DFT results

Hf4NbCrN6 [Amm2] by PBEsol+SOC (remark: doubtful: the run may have ended in a false, metastable or unconverged electronic or spin state) -> net moment 0.00 μB/atom
Nb2WReS8 [Amm2, No. 38] by SG4 (remark: doubtful: it includes the strain energy of another functional's geometry) -> energy relative to the Pmm2 order with 0% unlike pairs -66.08 meV/atom
Fe5Pt6Pd [Cmmm, No. 65] by TM -> density of states within about 0.4 eV of the Fermi level 0.764 states/eV per atom, spin polarisation near the Fermi level -44.71 %, largest spin moment on one atom 3.183 μB
MnFePtNi5 [Amm2, No. 38], +3% uniaxial strain along [100] by DFT-PBEsol -> volume 11.5 Å³/atom
Sn2HgZn2Te5 [R3m, No. 160] by MACE-MPA-0 (machine-learned potential) (remark: without LO-TO splitting) -> top optical phonon 164 cm-1
Al3BNAs3 [Cm] by DFT-r2SCAN -> density 3.976 g/cm³, mean distance to the nearest neighbour 2.032 Å, lattice constant a 12.03 Å, lattice constant b 3.636 Å, lattice constant c 6.397 Å, β of the conventional cell 99.28 °
Ga2Al3BAs6 [Cm, No. 8] by PET-OMAD-S (machine-learned potential) -> elastic Debye temperature 362.2 K
Fe3Co2Ni7 [C2, No. 5] by DFT-PBEsol -> net moment 1.29 μB/atom
ordered V3Te0.5Se0.5 [P3, No. 143], at 6 GPa by SCAN -> density of states within about 0.4 eV of the Fermi level 0.572 states/eV per atom
Li2HPS4 [P1, No. 1], -1% uniaxial strain along [100] by DFT-PBEsol -> volume 18.1 Å³/atom
C6H4ClNO [P21], +2% biaxial strain in the (100) plane by r²SCAN+D4 (remark: doubtful) -> mean electron mass 4.46 m_e
In6P3AsSb2 [P3m1, No. 156] by DFT-r2SCAN -> volume 29.2 Å³/atom
Sc2PdCu [Fm-3m, No. 225] by DFT-r2SCAN -> bulk modulus 108 GPa
Mn3Co5Pt2 [P3m1, No. 156] by DFT-PBEsol (remark: doubtful) -> theoretical band gap 0.00 eV
PtMn [P4/mmm, No. 123], +3% biaxial strain in the (100) plane, other dimensions held by DFT-HSE06 (remark: doubtful: the run may have ended in a false, metastable or unconverged electronic or spin state) -> density of states within about 0.4 eV of the Fermi level 0.280 states/eV per atom
SnAu2InBi [P3m1, No. 156] by MACE-MPA-0 (machine-learned potential) -> bulk modulus 37 GPa